SevenNet-0 (machine-learned potential) gives Y3Zn2Al (space group P4/mmm) a volume of 23.2 Å³/atom.

DFT-HSE06 gives LaTi2SnC (space group P4/mmm) a volume of 20.3 Å³/atom.

DFT-r2SCAN predicts that Sr2Ag2AsPO8 (space group Amm2) has a volume of 14.6 Å³/atom.

PET-MAD-S 1.6 (machine-learned potential) gives Fr2AsCl5 (space group I4mm) a volume of 34.6 Å³/atom.

DFT-HSE06 predicts that SrMg (space group Pmma) has a volume of 37.3 Å³/atom.

vdW-DF-C09 predicts that GaSb (space group Fm-3m) has a volume of 24.1 Å³/atom.

SG4 gives ZrV2Ga4 (space group I4/mmm) a volume of 15.0 Å³/atom.

SevenNet-0 (machine-learned potential) predicts that MgSbO3 (space group R-3) has a volume of 12.7 Å³/atom.